DFT results

compound & system & functional & remark & result \\
\hline
hydroxyl-covered monoclinic ZrO$_{2}$(001) with a bridging OH density of 7.5 × 10¹⁴ cm⁻² & surface O atom (bonded to H and 2 Zr, and to Zr of the adsorbate; level with the adsorbate-free surface's top heavy atom) beside the adsorbed product of the step O-H* + Zr(NEtMe)4 → O-Zr(NEtMe)3* + HNEtMe, 0.93 nm⁻² coverage & r²SCAN+rVV10 & the product may have lower forms & bond length O-H 0.96 Å; shortest bond length O-Zr 2.19 Å; longest bond length O-Zr 2.35 Å; bond length O-Zr (to the adsorbate) 2.23 Å \\
OH/H$_{2}$O-terminated GaN(0001) (3:1, one adsorbate on each top Ga atom) & surface O atom (bonded to H, and to Si of the adsorbate; accepting 2 H bonds from O, donating an H bond to O; 1.4 Å above the adsorbate-free surface's top heavy atom) beside reacted SiMe3Cl (split into C3H10OSi (with OH from the slab, with no bond to the surface) and Cl (on Ga)), 0.95 nm⁻² coverage & r²SCAN+rVV10 & the slab has an unscreened polarization field; the surface is metastable, as it has a lower form; other products may be lower & bond length O-H 1.03 Å; bond length O-Si (to the adsorbate) 1.67 Å; shortest hydrogen-bond length from H to its acceptor (accepted from O) 1.54 Å; hydrogen-bond length from H to its acceptor (donated to O) 1.46 Å \\
hydroxylated wurtzite ZnO(10-10), with 3.0 terminal OH, 3.0 bridging OH and 3.0 H2O per nm² & surface O atom (bonded to H and Zn, and to Hf of the adsorbate; accepting an H bond from O; 0.1 Å above the adsorbate-free surface's top heavy atom) beside the adsorbed product of the step O-H* + Hf(NEtMe)4 → O-Hf(NEtMe)3* + HNEtMe, coverage 0.75 per nm² & r²SCAN+rVV10 & the product may have lower forms & bond length O-H 0.97 Å; bond length O-Zn 1.96 Å; bond length O-Hf (to the adsorbate) 2.21 Å; hydrogen-bond length from H to its acceptor (accepted from O) 2.03 Å \\
OH-terminated amorphous Ta$_{2}$O$_{5}$ (4.7 OH nm⁻²) & surface O atom (bonded to H and Ta, and to Al of the adsorbate; 0.8 Å below the adsorbate-free surface's top heavy atom; one of 2 alike) beside the adsorbed product of the step O-H* + AlCl3 → O-AlCl2* + HCl, 0.79 nm⁻² coverage & r²SCAN+rVV10 & one small patch, and a learned potential made the glass; the surface is metastable, as it has a lower form; the product may have lower forms & bond length O-H 0.96 Å; bond length O-Ta 2.08 Å; bond length O-Al (to the adsorbate) 1.87 Å \\
hydroxylated hexagonal La$_{2}$O$_{3}$(0001) (10.0 OH/nm²) & surface O atom (bonded to H and La, and to Al of the adsorbate; donating an H bond to O; 0.4 Å above the adsorbate-free surface's top heavy atom) beside the adsorbed product of the step O-H* + O-AlEt2* → (O)2AlEt* + C2H6 (earlier: AlEt3 monomer binds at O-H and loses Et as C2H6), 0.83 nm⁻² coverage & r²SCAN+rVV10 & one of several forms of this termination; the surface is metastable, as it has a lower form; the product may have lower forms & bond length O-H 0.98 Å; bond length O-La 2.50 Å; bond length O-Al (to the adsorbate) 1.81 Å; hydrogen-bond length from H to its acceptor (donated to O) 1.97 Å \\
hydroxylated anatase TiO2(001), with 4.7 terminal OH per nm² & O atom (in C4H13N2OTi; bonded to H and Ti; donating an H bond to O) of the adsorbed product of the step O-Ti(NMe2)3* + OH → O-Ti(NMe2)2(OH)* + NMe2 (earlier: Ti(NMe2)4 binds at O-H and loses NMe2 as HNMe2), coverage 0.78 per nm² & r²SCAN+rVV10 & the real surface's full reconstruction is left out; the product may have lower forms & bond length O-H 0.97 Å; bond length O-Ti 1.79 Å; hydrogen-bond length from H to its acceptor (donated to O) 1.90 Å; height above the adsorbate-free surface's top heavy atom 2.0 Å \\
α-cristobalite SiO2(101) with 4.9 single silanols per nm² & O atom (in C6H18N3O3Zr; bonded to H and O; donating an H bond to O) of the adsorbed product of the step O-Zr(NMe2)3* + O3 → O-Zr(NMe2)2(NMeCH2-OOOH)* (earlier: Zr(NMe2)4 binds at O-H and loses NMe2 as HNMe2), coverage 0.61 per nm² & r²SCAN+rVV10 & the product may have lower forms & bond length O-H 0.98 Å; bond length O-O 1.40 Å; hydrogen-bond length from H to its acceptor (donated to O) 1.77 Å; height above the adsorbate-free surface's top heavy atom 2.5 Å \\
hydroxylated (-111) surface of monoclinic HfO$_{2}$ with 2.3 terminal and 2.3 bridging OH groups per nm² & surface O atom (bonded to H and Hf, and to Ga of the adsorbate; 0.1 Å above the adsorbate-free surface's top heavy atom) beside the adsorbed product of the step O-GaEt2* + H2O → O-GaEt(OH)* + C2H6 (earlier: GaEt3 binds at O-H and loses Et as C2H6), 0.76 nm⁻² coverage & r²SCAN+rVV10 & the product may have lower forms & bond length O-H 0.97 Å; bond length O-Hf 2.20 Å; bond length O-Ga (to the adsorbate) 1.93 Å \\